Simulation summary

formula, case, functional, remark, result
pair of neutral Co and Y atoms in vacuum, lowest unrestricted SCF solution located, scalar-relativistic PBE0, unlike r2SCAN's, number of unpaired electrons (nα − nβ) at r = 2 Å 2
pair of neutral Sc and Sn atoms in vacuum, lowest unrestricted SCF solution located, scalar-relativistic r2SCAN, -, number of unpaired electrons (nα − nβ) at r = 0.3 Å 1; number of unpaired electrons (nα − nβ) at r = 0.35 Å 3; number of unpaired electrons (nα − nβ) at r = 0.4 Å 3; number of unpaired electrons (nα − nβ) at r = 0.45 Å 3; number of unpaired electrons (nα − nβ) at r = 0.5 Å 3; number of unpaired electrons (nα − nβ) at r = 0.6 Å 3